* Ag3PdSc3O8 (C2/m), point defect V_Sc^{0} (site 1 of 2), calculated in a cell of 30 atoms: OFR2 net μ_spin per cell 3 Bohr magnetons, max. atomic spin moment ms 0.320 Bohr magnetons
* Cu2AgPS4 (Pmn21), point defect Sn_Cu, 1 of 8 replaced: PBEsol (remark: doubtful) net μ_spin per cell 0.001 Bohr magnetons, max. atomic spin moment ms 0.000 Bohr magnetons